Relaxed structures from a DFT study of Zn on Al's site at the Al core of the 30° Shockley partial in AlP (F-43m)

They can include metastable forms and reference structures, such as a clean host or a free molecule. Learned potentials proposed many of the starting structures, and made any amorphous part.

The defect in the dipole's cell (Al287P288Zn, charge -1), relaxed in r2SCAN:
576
Lattice="20.7067 -18.9869 0.9243 19.6401 18.9869 -0.847 0 0 15.4947" pbc="T T T"
P 12.066 9.084 -0.364
Al 27.742 9.871 -0.306
P 16.6 5.923 -0.199
P 23.323 5.913 -0.172
Al 18.845 6.704 -0.168
Al 25.56 6.692 -0.217
P 18.816 9.074 -0.181
P 25.519 9.066 -0.229
Al 14.32 9.867 -0.247
Al 21.056 9.858 -0.177
P 14.346 12.24 -0.223
Al 23.287 13.016 -0.173
Al 23.391 3.542 -0.114
Al 16.669 3.556 -0.134
P 21.055 12.23 -0.143
Al 16.594 13.031 -0.149
P 16.659 15.402 -0.062
P 23.308 15.389 -0.099
Al 14.694 0.402 0.037
Al 21.282 0.386 0.027
Al 18.907 16.208 -0.042
P 12.531 -0.445 0.127
Al 25.952 -2.752 0.218
Al 12.555 -2.821 0.273
P 28.296 -6.703 0.369
Al 10.359 -6.082 0.449
P 30.563 -3.469 0.362
Al 30.542 -5.859 0.458
P 10.395 -3.754 0.453
P 8.098 -6.757 0.569
Al 5.881 -2.794 0.683
Al 32.836 -2.716 0.792
P 5.932 -0.409 0.816
Al 3.774 0.429 0.922
P 39.81 -0.405 1.025
Al 37.586 0.396 1.089
P 33.007 -0.371 1.172
P 4.088 2.785 1.161
Al 6.362 3.555 1.225
P 6.42 5.926 1.325
Al 33.287 3.601 1.411
P 33.348 5.973 1.46
Al 8.68 6.69 1.499
P 9.254 -0.593 1.613
P 11.029 2.715 1.608
P 31.086 2.926 1.58
P 13.215 5.919 1.647
Al 28.899 6.756 1.621
P 28.865 9.124 1.61
Al 10.942 9.903 1.552
Al 13.27 3.548 1.721
P 26.68 5.919 1.707
Al 15.465 6.706 1.725
P 15.449 9.078 1.702
Al 24.408 9.851 1.718
P 24.397 12.224 1.748
P 17.796 2.76 1.824
P 24.509 2.76 1.821
Al 20.035 3.545 1.835
Al 26.749 3.536 1.789
P 19.967 5.915 1.776
Al 22.207 6.697 1.767
P 22.172 9.07 1.756
Al 17.695 9.865 1.754
P 17.709 12.237 1.789
Al 19.949 13.028 1.805
P 29.007 -0.411 1.857
Al 24.65 0.393 1.938
P 20.001 15.401 1.888
Al 22.237 16.205 1.865
P 15.72 -0.399 2.028
P 22.423 -0.406 1.966
Al 11.359 0.385 1.981
Al 17.944 0.394 1.98
P 18.092 -16.216 2.129
Al 20.321 -15.417 2.09
P 20.327 -3.56 2.102
Al 15.851 -2.769 2.133
Al 22.564 -2.771 2.106
P 20.391 -13.044 2.167
Al 22.629 -12.254 2.175
Al 15.926 -12.243 2.226
P 15.942 -9.87 2.25
P 22.655 -9.881 2.201
Al 18.17 -9.088 2.205
Al 24.899 -9.093 2.243
P 18.152 -6.716 2.188
P 24.893 -6.721 2.215
Al 20.385 -5.929 2.17
P 13.634 -3.572 2.231
P 27.097 -3.556 2.191
Al 29.338 -2.717 2.229
Al 31.068 0.671 2.168
Al 13.674 -5.946 2.27
Al 27.138 -5.922 2.283
Al 9.225 -2.9 2.305
P 29.409 -9.909 2.381
Al 11.466 -9.115 2.382
P 11.454 -6.747 2.409
P 31.668 -6.696 2.425
Al 6.983 -5.981 2.519
Al 33.929 -5.934 2.629
P 6.998 -3.613 2.569
Al 7.243 0.396 2.625
P 33.983 -3.567 2.713
Al 36.248 -2.776 2.806
P 2.749 -0.405 2.869
Al 0.535 0.404 2.925
P 36.462 -0.411 3.001
Al 34.232 0.371 3.1
P 7.544 2.719 3.145
P 34.385 2.759 3.318
Al 32.212 6.741 3.414
Al 9.825 3.464 3.481
Zn 30.021 3.709 3.542
P 9.819 5.858 3.463
P 29.993 6.044 3.531
P 12.066 9.081 3.511
Al 12.064 6.695 3.563
Al 25.567 6.702 3.646
P 25.528 9.078 3.644
Al 14.318 9.871 3.628
Al 27.757 9.879 3.566
P 14.405 2.754 3.696
P 27.854 2.755 3.695
Al 16.657 3.543 3.744
P 16.595 5.914 3.676
P 23.329 5.917 3.701
Al 18.841 6.7 3.707
P 18.818 9.073 3.692
Al 21.059 9.861 3.697
P 14.338 12.246 3.654
P 21.067 12.236 3.73
Al 16.587 13.032 3.727
Al 23.303 13.027 3.7
Al 27.952 0.4 3.819
P 21.163 2.757 3.78
Al 23.395 3.543 3.754
P 16.642 15.403 3.818
P 23.358 15.407 3.772
Al 18.888 16.206 3.835
P 19.086 -0.403 3.91
P 25.734 -0.415 3.902
Al 14.538 0.393 3.932
Al 21.306 0.389 3.892
P 21.434 -16.209 4.021
Al 23.678 -15.412 4.029
Al 19.205 -2.771 4.031
P 12.278 -0.409 4.047
Al 16.96 -15.428 4.078
P 17.037 -13.048 4.147
P 23.752 -13.04 4.114
Al 19.266 -12.256 4.111
P 19.288 -9.88 4.139
Al 21.525 -9.092 4.135
P 21.511 -6.721 4.115
Al 17.033 -5.932 4.127
Al 23.753 -5.935 4.139
P 16.98 -3.562 4.064
P 23.696 -3.568 4.063
Al 25.938 -2.765 4.096
Al 26 -12.254 4.177
P 26.035 -9.877 4.193
Al 14.825 -9.091 4.198
P 14.809 -6.722 4.19
P 28.299 -6.698 4.242
P 30.574 -3.459 4.229
Al 12.491 -2.776 4.152
P 12.608 -9.88 4.284
Al 28.286 -9.083 4.294
Al 10.306 -5.923 4.331
Al 30.545 -5.854 4.329
P 10.257 -3.511 4.342
P 8.094 -6.736 4.444
Al 5.957 -2.791 4.551
P 6.227 -0.414 4.642
Al 32.868 -2.745 4.656
Al 3.96 0.396 4.768
Al 31.134 0.664 4.761
P 39.747 -0.406 4.909
Al 37.528 0.399 4.976
P 4.121 2.766 5.025
P 33.2 -0.435 5.072
Al 6.382 3.543 5.081
P 6.429 5.919 5.187
Al 33.304 3.608 5.284
P 33.355 5.978 5.328
P 31.123 2.895 5.449
Al 8.685 6.69 5.366
Al 10.942 9.905 5.424
P 10.984 2.685 5.508
P 13.203 5.9 5.525
Al 28.893 6.763 5.458
P 28.863 9.129 5.497
Al 13.246 3.523 5.605
Al 26.732 3.539 5.588
P 19.969 5.914 5.649
P 26.676 5.923 5.575
Al 15.457 6.697 5.598
Al 22.208 6.696 5.637
P 15.446 9.071 5.573
P 22.171 9.068 5.629
Al 24.407 9.847 5.589
Al 17.693 9.861 5.626
P 24.392 12.218 5.626
P 29.182 -0.354 5.745
P 17.801 2.759 5.695
P 24.497 2.758 5.701
Al 20.04 3.544 5.707
P 17.71 12.234 5.658
Al 19.951 13.027 5.673
Al 22.242 16.209 5.723
P 15.738 -0.405 5.838
Al 17.956 0.393 5.822
Al 24.62 0.391 5.816
P 20.007 15.402 5.75
P 22.401 -0.41 5.851
P 18.079 -16.214 6
Al 20.31 -15.415 5.964
P 20.387 -13.042 6.04
Al 22.624 -12.247 6.049
Al 20.384 -5.931 6.048
P 20.324 -3.562 5.983
Al 15.852 -2.774 5.989
Al 22.559 -2.774 5.982
Al 15.932 -12.24 6.098
P 15.943 -9.868 6.129
P 22.656 -9.874 6.075
Al 18.171 -9.087 6.081
Al 24.901 -9.086 6.119
P 18.15 -6.715 6.068
P 24.9 -6.713 6.089
Al 13.678 -5.952 6.125
P 13.635 -3.58 6.063
P 27.119 -3.538 6.06
Al 29.364 -2.684 6.096
Al 11.235 0.374 6.066
Al 11.465 -9.12 6.215
P 11.456 -6.754 6.215
Al 27.148 -5.91 6.156
P 29.41 -9.909 6.252
P 31.666 -6.694 6.298
Al 6.978 -5.992 6.404
Al 9.196 -2.894 6.406
Al 33.925 -5.933 6.513
P 6.975 -3.629 6.483
P 33.972 -3.564 6.611
Al 36.236 -2.77 6.69
P 2.773 -0.398 6.672
Al 7.118 0.419 6.714
Al 0.552 0.404 6.751
P 36.429 -0.403 6.916
Al 34.204 0.421 7.032
P 7.505 2.755 7.042
P 9.206 -0.583 7.085
P 34.403 2.789 7.201
P 9.811 5.872 7.339
Al 32.226 6.745 7.276
Al 9.801 3.483 7.369
Al 30.027 3.614 7.366
P 29.994 5.989 7.388
Al 12.061 6.699 7.437
P 12.066 9.084 7.384
Al 27.742 9.871 7.442
P 27.826 2.783 7.547
P 16.6 5.922 7.548
Al 25.56 6.692 7.514
P 25.519 9.067 7.519
Al 14.32 9.867 7.501
P 14.346 12.24 7.525
Al 27.992 0.422 7.627
P 14.429 2.758 7.566
Al 23.39 3.542 7.632
Al 16.669 3.556 7.613
P 23.323 5.913 7.577
Al 18.845 6.703 7.579
P 18.816 9.074 7.566
Al 21.056 9.858 7.569
P 21.055 12.23 7.604
Al 16.595 13.031 7.598
Al 23.287 13.016 7.574
P 23.308 15.389 7.648
P 25.768 -0.396 7.747
P 21.157 2.754 7.659
P 16.66 15.402 7.684
Al 18.908 16.207 7.705
P 19.051 -0.401 7.791
Al 14.694 0.402 7.785
Al 21.281 0.385 7.773
P 21.44 -16.21 7.884
Al 23.686 -15.414 7.889
P 16.96 -3.558 7.94
P 23.708 -3.559 7.935
Al 19.19 -2.77 7.906
P 12.531 -0.445 7.874
Al 16.98 -15.419 7.96
P 17.043 -13.041 8.022
P 23.754 -13.042 7.979
Al 19.271 -12.251 7.986
Al 26.006 -12.263 8.044
P 19.294 -9.877 8.013
Al 21.529 -9.089 8.01
P 21.517 -6.717 7.989
Al 17.02 -5.931 8.002
Al 23.759 -5.928 8.011
Al 12.555 -2.822 8.02
Al 25.951 -2.754 7.961
P 26.036 -9.885 8.064
Al 14.811 -9.092 8.071
P 14.79 -6.718 8.066
P 28.296 -6.703 8.116
P 30.56 -3.469 8.106
P 12.58 -9.866 8.156
Al 28.285 -9.088 8.166
Al 10.359 -6.083 8.196
Al 30.542 -5.86 8.204
P 10.395 -3.754 8.201
P 8.098 -6.757 8.321
Al 5.882 -2.794 8.43
Al 32.831 -2.716 8.539
P 5.933 -0.41 8.563
Al 3.775 0.429 8.669
P 39.812 -0.405 8.773
Al 37.589 0.397 8.834
P 33.005 -0.364 8.922
P 4.089 2.785 8.908
Al 6.363 3.555 8.972
P 6.42 5.927 9.072
Al 33.311 3.609 9.157
P 33.349 5.976 9.2
Al 8.681 6.691 9.246
P 31.083 2.924 9.319
Al 28.89 6.751 9.336
Al 10.942 9.904 9.299
P 9.253 -0.593 9.361
P 11.029 2.715 9.355
P 13.215 5.919 9.395
P 15.449 9.078 9.449
P 28.868 9.116 9.362
Al 13.269 3.548 9.468
Al 26.741 3.548 9.5
P 19.966 5.915 9.524
P 26.674 5.924 9.452
Al 15.465 6.706 9.473
Al 22.205 6.699 9.512
P 22.171 9.071 9.503
Al 17.695 9.865 9.501
Al 24.406 9.852 9.463
P 17.709 12.237 9.536
P 24.396 12.225 9.495
P 29.003 -0.416 9.594
P 17.795 2.759 9.572
P 24.513 2.758 9.573
Al 20.033 3.545 9.583
Al 19.949 13.028 9.551
P 20.002 15.401 9.635
Al 22.238 16.205 9.612
P 22.424 -0.406 9.714
Al 11.358 0.385 9.729
Al 17.943 0.394 9.728
Al 24.652 0.39 9.68
Al 20.326 -15.416 9.838
P 20.328 -3.56 9.85
P 15.72 -0.4 9.775
P 18.098 -16.215 9.876
P 20.392 -13.043 9.914
Al 22.631 -12.253 9.922
P 22.656 -9.88 9.949
P 18.151 -6.716 9.935
Al 20.386 -5.929 9.918
P 27.096 -3.555 9.937
Al 15.851 -2.77 9.88
Al 22.565 -2.771 9.852
Al 31.063 0.65 9.917
Al 15.933 -12.242 9.97
P 15.941 -9.87 9.996
Al 18.17 -9.088 9.952
Al 24.9 -9.092 9.991
P 24.893 -6.72 9.962
Al 13.674 -5.948 10.016
Al 27.139 -5.922 10.03
P 13.633 -3.573 9.979
Al 29.338 -2.724 9.974
P 29.409 -9.908 10.128
Al 11.467 -9.117 10.123
Al 9.224 -2.899 10.052
P 11.453 -6.75 10.157
P 31.668 -6.695 10.172
Al 6.981 -5.979 10.267
P 6.997 -3.612 10.318
Al 33.929 -5.933 10.375
Al 7.243 0.397 10.372
P 33.983 -3.562 10.459
Al 36.251 -2.778 10.552
P 2.751 -0.405 10.617
P 36.467 -0.412 10.748
Al 0.537 0.404 10.671
Al 34.243 0.368 10.846
P 7.544 2.719 10.893
P 34.393 2.759 11.062
Al 9.825 3.464 11.228
P 9.819 5.858 11.211
Al 32.237 6.739 11.159
Al 30.036 3.68 11.289
P 29.99 6.032 11.277
Al 12.064 6.695 11.31
P 12.066 9.081 11.258
Al 27.753 9.878 11.312
P 14.404 2.753 11.444
P 27.854 2.761 11.436
P 16.595 5.914 11.423
P 23.327 5.918 11.448
Al 25.561 6.706 11.393
P 18.817 9.073 11.439
P 25.525 9.08 11.391
Al 14.318 9.871 11.375
Al 21.057 9.861 11.444
P 14.338 12.246 11.4
Al 23.301 13.027 11.448
P 21.164 2.757 11.527
Al 16.656 3.543 11.491
Al 23.395 3.546 11.503
Al 18.84 6.701 11.454
P 21.066 12.237 11.478
Al 16.588 13.031 11.474
P 23.357 15.407 11.52
P 25.742 -0.403 11.649
Al 21.306 0.389 11.64
Al 27.97 0.375 11.568
P 16.644 15.403 11.565
Al 18.89 16.205 11.582
P 19.086 -0.404 11.658
Al 14.538 0.393 11.679
P 21.437 -16.209 11.768
Al 16.972 -15.425 11.824
Al 23.68 -15.412 11.777
P 16.979 -3.565 11.812
P 23.7 -3.563 11.811
Al 19.204 -2.772 11.779
Al 25.943 -2.761 11.844
P 12.277 -0.41 11.795
P 17.039 -13.046 11.894
P 23.753 -13.04 11.862
Al 19.269 -12.254 11.858
Al 26.001 -12.253 11.924
P 19.289 -9.878 11.886
P 26.036 -9.876 11.94
Al 14.824 -9.097 11.945
Al 21.526 -9.09 11.882
P 14.806 -6.727 11.937
P 21.513 -6.718 11.863
Al 17.031 -5.935 11.874
Al 23.755 -5.931 11.886
Al 12.491 -2.777 11.899
P 12.6 -9.887 12.031
Al 28.287 -9.083 12.042
P 28.3 -6.697 11.99
P 30.574 -3.458 11.977
Al 10.306 -5.924 12.078
Al 30.546 -5.855 12.077
P 10.257 -3.512 12.09
P 8.093 -6.738 12.191
Al 5.956 -2.789 12.299
Al 32.867 -2.744 12.403
P 6.227 -0.412 12.389
Al 3.96 0.397 12.516
Al 31.129 0.649 12.51
P 39.75 -0.406 12.656
Al 37.533 0.399 12.724
P 33.199 -0.426 12.817
P 4.121 2.767 12.773
Al 6.382 3.544 12.829
P 6.429 5.92 12.934
Al 33.336 3.615 13.03
P 33.357 5.98 13.081
Al 8.685 6.69 13.113
P 31.127 2.904 13.199
Al 28.884 6.76 13.236
P 28.865 9.123 13.238
Al 10.942 9.905 13.172
P 10.984 2.685 13.255
P 13.203 5.901 13.273
P 26.67 5.928 13.324
Al 15.457 6.697 13.346
P 15.445 9.071 13.32
Al 24.405 9.847 13.339
P 17.8 2.759 13.441
P 24.505 2.759 13.444
Al 13.245 3.523 13.352
Al 26.732 3.552 13.368
P 19.968 5.915 13.396
Al 22.207 6.697 13.386
P 22.17 9.069 13.376
Al 17.693 9.861 13.373
P 17.71 12.234 13.406
P 24.391 12.219 13.373
Al 19.95 13.028 13.421
P 29.185 -0.352 13.503
Al 20.038 3.545 13.454
P 20.006 15.402 13.498
Al 22.242 16.21 13.47
P 15.738 -0.406 13.586
P 22.403 -0.408 13.598
Al 17.956 0.393 13.57
Al 24.623 0.39 13.569
P 18.082 -16.214 13.747
Al 20.314 -15.415 13.711
P 20.325 -3.561 13.73
Al 15.851 -2.775 13.736
Al 22.561 -2.773 13.731
P 20.388 -13.041 13.788
Al 15.939 -12.238 13.848
Al 22.625 -12.246 13.796
P 22.657 -9.873 13.822
Al 18.172 -9.086 13.829
P 18.15 -6.715 13.815
P 24.901 -6.711 13.836
Al 20.384 -5.93 13.795
P 13.635 -3.582 13.81
P 27.121 -3.534 13.809
Al 11.235 0.374 13.814
P 15.942 -9.867 13.877
Al 24.902 -9.085 13.866
Al 13.678 -5.954 13.874
Al 27.149 -5.908 13.904
Al 29.369 -2.689 13.85
P 29.411 -9.909 13.999
Al 11.467 -9.12 13.968
P 11.456 -6.755 13.962
P 31.666 -6.694 14.046
Al 6.976 -5.99 14.151
P 6.974 -3.627 14.23
Al 9.196 -2.894 14.153
Al 33.925 -5.932 14.258
P 33.973 -3.563 14.356
Al 36.238 -2.771 14.437
P 2.773 -0.397 14.419
Al 0.552 0.404 14.5
Al 7.118 0.419 14.462
P 36.432 -0.404 14.66
P 9.206 -0.583 14.832
Al 34.207 0.416 14.787
P 7.505 2.755 14.79
P 34.403 2.786 14.949
Al 32.227 6.745 15.04
Al 9.801 3.483 15.116
P 9.811 5.872 15.087
P 29.995 5.99 15.147
Al 30.03 3.616 15.162
Al 12.061 6.699 15.184
P 14.429 2.758 15.313
P 27.827 2.785 15.306
Al 27.995 0.425 15.394
P 21.158 2.754 15.402
P 19.051 -0.401 15.538
P 25.77 -0.394 15.498
P 21.439 -16.21 15.633
Al 23.685 -15.414 15.637
Al 16.98 -15.419 15.704
P 23.754 -13.042 15.726
Al 19.27 -12.252 15.734
P 21.518 -6.717 15.736
Al 17.02 -5.93 15.75
P 16.96 -3.558 15.688
P 23.709 -3.558 15.682
Al 19.191 -2.769 15.654
P 17.042 -13.042 15.772
Al 26.005 -12.263 15.791
P 19.294 -9.877 15.76
P 26.036 -9.885 15.812
Al 14.812 -9.091 15.822
Al 21.529 -9.088 15.757
P 14.79 -6.718 15.814
Al 23.759 -5.927 15.759
P 12.581 -9.865 15.907
Al 28.285 -9.088 15.914
